Simulation summary

Crystal  Symmetry  Case  Functional  Remark  Result
elementary step HCOOH* → HCO* + OH* over Ir(111) at an (EtCp) precoverage of 1.2 per nm²  -  1.61 nm² surface supercell  r2SCAN+rVV10//rev-vdW-DF2  the same calculation in rev-vdW-DF2 missed its lab check on clean surfaces' barriers; the clean surface's cell may differ in width  transition-state destabilisation relative to the clean surface, both energies referenced to the gas (positive = less stable) -0.01 eV
hafnium zirconium oxide HfZrO<sub>4</sub>  Pc, No. 7  defect pair of an Y dopant on a Hf site and an Y dopant on a Zr site, polar orthorhombic phase, Hf and Zr in alternate (001) planes, charge -1, spin 1/2, about C1 symmetry, nucleus: Hf with 7 O at 2.05 to 2.21 Å, 2.16 Å from the atom with the most spin  r2SCAN on HSE06 geometries  this charge is never the stable one; the isotropic part lacks core polarization  A<sub>iso</sub>(¹⁷⁷Hf) -19.4 MHz; axial part (A∥ − A<sub>iso</sub>)/2 of the ¹⁷⁷Hf hyperfine tensor 0.57 MHz